First-principles data

Calculations on the second intermediate in the aqueous cleavage of the Si-O bond of Si(OSiH3)(OH)2-OSiH3 (a cluster model of SiO2) by water (helped by H2SO4) (3 further explicit waters, etchant at 1 mol/L, its parts already together, associative path; at this point: adduct) with B3LYP-D4/C-PCM yield a Si-O distance (bond to the leaving group) of 1.927 Å.